| crystal | symmetry | case | method | remark | result |
|---|---|---|---|---|---|
| Zr3TaN4 | R-3m | - | r2SCAN meta-GGA | - | formation energy -1.7 eV per atom |
| Hf2ZrIrN | Cmcm | helium interstitial (He_i) | r2SCAN meta-GGA | in a cell of 20 atoms | binding energy of one added He atom -2.82 eV; volume that one added He atom takes up 4.9 Å³ |
| sulvanite-type copper vanadium selenide | - | - | r2SCAN meta-GGA | - | electronic permittivity by r2SCAN 7.74 |
| La12Ni6Zn | Im-3 | - | r2SCAN meta-GGA | - | formation energy -0.2 eV per atom |
| KAlTe2 | C2/c | - | r2SCAN+rVV10 | - | net magnetic moment 0.0 μB per atom |
| Ni3Ge | P63/mmc | - | r2SCAN meta-GGA | - | bulk modulus 215 GPa |
| LaMnSbO6 | P312 | - | r2SCAN+U | - | bulk modulus 150 GPa |
| Cu5O2(PO4)2 | P-1 | (111) surface | r2SCAN+U | - | ionization potential 7.7 eV |